Computed values

CoNi3Si8 (space group #47), uniaxial [001] strain of +2.4%
functional: DFT-PBEsol
energy relative to the unstrained cell: 4.417 meV/atom
uniaxial stress, positive in tension: 4.547 GPa

In3Ga2P2As3 (space group R3m), -0.5% biaxial strain in the (0001) plane
functional: DFT-r2SCAN
calculated smallest direct gap: 0.306 eV

Cu
functional: PW91
bulk modulus: 139 GPa
experiment: bulk modulus = 133 GPa (298 K)

Al3GaO6 (space group #146)
functional: DFT-PBEsol
volume: 8.8 Å³ per atom